Calculated properties

crystal & symmetry & system & method & remark & surface energy [J/m²] \\
\hline
Ba3Sn2 & P43212 & (100) surface, 6.5 Å film & DFT (LDA) & doubtful: it includes the strain energy of another functional's geometry & 0.57 \\